## otherwise hydrogen-terminated Si(110) surface, band of the bend of SiH bonded to Ge and two Si (2 modes per cell) at the reacting site after the step SiH2Cl2(g) → SiH2Cl* + Cl* (at two bonded surface atoms (bare Ge and bare Ge)), 1.3 nm² cell
rev-vdW-DF2 results
remark: not checked against measurements; the product may have lower forms
IIR per cell (E ⊥ surface): 0.4 km/mol